With r2SCAN + spin-orbit coupling, we obtain for tetragonal As2 Cd2 Cs1 K1 in P4mm a hole-band spin splitting of 0.00 meV, a conduction band spin-splitting energy of 0.00 meV and a spin-splitting strength α in the conduction band of 0.13 eV Å.